DFT results

1. NbRuP(001) slab [Pnma], 3.6 Å film: BEEF-vdW N(E) within ~0.2 eV of EF 1.069 states/eV per atom